Calculated properties

## Cu4In3Sn3BiSb (Pm, #6)
hybrid DFT (HSE06) results
remark: doubtful: it includes the strain energy of another functional's geometry
energy of mixing from Cu4In3Sn3Sb2 and Cu4In3Sn3Bi2 in the R3m structure: -0.784 meV/atom